{"formula": "AgP2", "sg": "P21/c", "case": "temperature: 300", "xc": "Boltzmann equation in PET-MAD, on a structure that the potential relaxed and DFT didn't", "average lattice thermal conductivity at room temperature from the Boltzmann transport equation with a machine-learned potential [W/(m·K)]": 0.67, "BTE-calculated κ_latt in the direction of easiest heat flow at room temperature (ML interatomic potential) [W/(m·K)]": 0.91, "lowest directional lattice thermal conductivity at room temperature from the Boltzmann transport equation with a machine-learning interatomic potential [W/(m·K)]": 0.45, "κph anisotropy ratio (max/min, 300 K, MLFF + BTE)": 2.02, "mean lattice contribution to the thermal conductivity at room temperature with all elements monoisotopic (Boltzmann equation, machine-learnt potential) [W/(m·K)]": 0.67, "mean relative phonon linewidth at room temperature (BTE, machine-learning potential) [%]": 5.60}
{"formula": "Os2ZrSn", "sg": "#225", "xc": "HSE06", "computed band gap [eV]": 1.11}
{"formula": "Cd2PI", "sg": "Pna21", "xc": "r2SCAN", "mean atomic volume [Å³/atom]": 32.3}
{"formula": "TlCu3O2", "sg": "I4/mmm", "xc": "r²SCAN+U", "mean atomic volume [Å³/atom]": 16.2}